PBEsol ΔSCF on r2SCAN+rVV10 geometries predicts that a Ga atom (in C4H10GaO3; bonded to 2 C, and to 2 O of the surface) of the adsorbed product of the step O-GaEt2* + O3 → O-GaEt(CH2CH2-OOOH)* (earlier: GaEt3 binds at O-H and loses Et as C2H6) on hydroxylated β-Ga2O3(010), with 5.8 terminal OH and 5.8 bridging OH per nm² (coverage 0.73 per nm²) (remark: its lab check passed, but had no case like this; its calibration, in a metal, may not carry over; the product may have lower forms) has a core-level Ga 2p3/2 binding energy (from the vacuum level of the adsorbate-free surface, calibrated to one measured line) of 1121.85 eV.